First-principles data

formula  system  functional  remark  result
amorphous Ga-Zn mixed oxide with a molar Ga-to-Zn ratio of 5:1  O atom (bonded to 4 Ga; 3.18 Å from the defect) at interstitial H (charge +1; as a hydroxyl; nearest metals Ga at 2.3 Å, Ga at 2.4 Å, Ga at 2.7 Å, Ga at 2.9 Å and Ga at 3.1 Å)  r²SCAN  such values missed their lab check; a learned potential made the glass; the sign means little, as η is near 1  ¹⁷O quadrupolar coupling constant C_Q -2.81 MHz; asymmetry parameter of the nuclear quadrupole interaction 0.95
amorphous indium gallium zinc oxide with an atomic ratio of In:Ga:Zn = 1:3:6  O atom (bonded to 1 In, 1 Ga and 1 Zn; 2.50 Å from the defect) at interstitial H (charge +1; as a hydroxyl; nearest metals Zn at 2.5 Å, Zn at 2.5 Å, Zn at 2.6 Å, Ga at 3.1 Å and In at 3.6 Å)  r²SCAN  such values missed their lab check; a learned potential made the glass; includes a lasting rearrangement of the glass; the sign means little, as η is near 1  ¹⁷O quadrupolar coupling constant C_Q 2.70 MHz; asymmetry parameter of the nuclear quadrupole interaction 0.94
amorphous In-Ga mixed oxide with a molar In-to-Ga ratio of 3:1  O atom (bonded to 3 In; 3.21 Å from the defect) at interstitial H (charge -1; as H on metal; nearest metals Ga at 1.6 Å, Ga at 2.9 Å, In at 2.9 Å, In at 3.0 Å and Ga at 3.2 Å)  HSE06 on r²SCAN geometries  such values missed their lab check; a learned potential made the glass; usually not the lowest form at this charge  ¹⁷O quadrupolar coupling constant C_Q 5.41 MHz
amorphous indium gallium zinc oxide with an atomic ratio of In:Ga:Zn = 2:3:1  O atom (bonded to 2 Ga and 1 Zn; 3.10 Å from the defect) at an O vacancy holding one H (charge -1; as H on metal; the missing O was bonded to 1 In, 2 Ga and 1 Zn; nearest metals In at 1.6 Å, Ga at 2.0 Å, Ga at 2.1 Å, Zn at 2.7 Å and Ga at 3.5 Å)  r²SCAN  such values missed their lab check; a learned potential made the glass; it may ionize in a larger cell; metals trap two of the electrons, and in HSE06 such forms are almost never as stable as charge +1  ¹⁷O quadrupolar coupling constant C_Q 5.55 MHz; asymmetry parameter of the nuclear quadrupole interaction 0.46
amorphous Ga-Zn mixed oxide with a molar Ga-to-Zn ratio of 1:5  O atom (bonded to 4 Zn at 1.96 to 2.12 Å), defect-free, quenched sample 4  LAK on r²SCAN geometries  such values missed their lab check; a learned potential made the glass  ¹⁷O quadrupolar coupling constant C_Q 3.13 MHz
amorphous In-Ga oxide (In:Ga = 1:2)  O atom (neighbours Ga at 1.87 Å (which has 4 O), In at 2.06 Å (7 O), In at 2.18 Å (6 O); 3.84 Å from the defect) at an O vacancy (charge 0; the missing O was bonded to 1 In and 2 Ga; nearest metals Ga at 1.5 Å, In at 1.5 Å, Ga at 2.5 Å, Ga at 3.3 Å and In at 3.4 Å)  HSE06 on r²SCAN geometries  such values missed their lab check; a learned potential made the glass  ¹⁷O quadrupolar coupling constant C_Q 3.35 MHz; asymmetry parameter of the nuclear quadrupole interaction 0.61
amorphous In-Zn mixed oxide with a molar In-to-Zn ratio of 1:2  O atom (bonded to 2 In and 2 Zn; 2.90 Å from the defect) at an O vacancy holding two H (charge +2; as one H on metal and a hydroxyl; the missing O was bonded to 1 In and 3 Zn; nearest metals Zn at 1.9 Å, Zn at 2.0 Å, In at 2.2 Å, Zn at 2.2 Å and Zn at 2.8 Å)  LAK on r²SCAN geometries  such values missed their lab check; a learned potential made the glass; the sign means little, as η is near 1  ¹⁷O quadrupolar coupling constant C_Q -2.29 MHz
amorphous In-Ga mixed oxide with a molar In-to-Ga ratio of 1:5  O atom (bonded to 1 In and 2 Ga; 3.60 Å from the defect) at interstitial H (charge -1; as H on metal; nearest metals In at 1.7 Å, Ga at 2.3 Å, Ga at 2.7 Å, Ga at 2.9 Å and Ga at 3.0 Å)  HSE06 on r²SCAN geometries  such values missed their lab check; a learned potential made the glass; usually not the lowest form at this charge; includes a lasting rearrangement of the glass  ¹⁷O quadrupolar coupling constant C_Q 5.07 MHz